Simulation summary

r2SCAN predicts that a random solid solution of Lu2Ru0.25Ti1.75O7 (Fd-3m, No. 227) (remark: The cell didn't keep the structure that is given, since the atoms of one kind of site moved 0.18 Å together, so its values are those of a distorted form) has a volume per atom of 11 Å^3/atom. r2SCAN+rVV10 predicts that the (001) surface of ottemannite Sn2S3 (Pnma) (ending in S over Sn) has a calculated band gap at the surface of 0.82 eV. r2SCAN+rVV10 with HSE06 band edges predicts that Fe on Si's site in Si2Se3S (Cm) (remark: further charges may be stable) has an emission FWHM at 300 K for electron capture in charge state 0 of 0.37 eV. r2SCAN gives a neutral B vacancy in Ir6Sn5B2 (P-62m) (site 1b at 0 0 0.5, B-rich) an unrelaxed defect formation energy of 0.54 eV and a change in total magnetic moment of 0.0 μB. HSE06 gives the (110) facet of CuFNaO4S (C2/c, No. 15) (terminated by O over Na, from the bulk band edges) a VBM depth below vacuum of 8.6 eV. r2SCAN with HSE06 band edges gives O on N's site in Al5C3N (P63/mmc) a (0/1+) donor level above the valence band of 2.30 eV and a (0/1+) donor level below the conduction band of 0.02 eV. r2SCAN+U gives a random solid solution of GdV0.5Ti0.5O3 (Pnma, No. 62) an average vanadium–oxygen nearest-neighbour (NN) separation of 2.07 Å and an average titanium–oxygen nearest-neighbour (NN) separation of 2.00 Å. PBE0 predicts that C on N's site next to a vacancy of Al in wurtzite AlN (P63mc) (remark: C_N–v_Al(+3) can rearrange into a lower defect; C_N–v_Al(+3) may not be converged; C_N–v_Al(+2) can rearrange into a lower defect; C_N–v_Al(+2) may not be converged; C_N–v_Al can rearrange into a lower defect) has a (2+/3+) triple donor level above the valence band of 1.29 eV. r2SCAN+rVV10 with HSE06 band edges gives a V_In center in BiInS3 (Pnma, No. 62) (growth conditions giving the lowest defect formation energy) (remark: further charges may be stable) an E_form (E_F at midgap) of 1.72 eV. r2SCAN+rVV10 gives the (001) surface of MgHg4S5 (I-4m2) (ending in half a plane of Hg over S and Mg, from the bulk band edges) an E_vac − E_CBM of 5.4 eV. r2SCAN with HSE06 band edges gives Mg on Ga's site in Sr3Ga4O9 (P-1) (site 2i at 0.39 0.17 0.8) (remark: further charges may be stable) a (1-/0) acceptor level above the valence band of 1.53 eV and a (1-/0) acceptor level below the conduction band of 3.10 eV. r2SCAN predicts that a S_C-S_C pair in C (carbon) (Fd-3m, No. 227) (remark: S_C–S_C(+3) may not be converged) has a pairing energy (positive = bound) for S_C¹⁺ + S_C²⁺ ⇌ (S_C–S_C)³⁺ of -2.06 eV.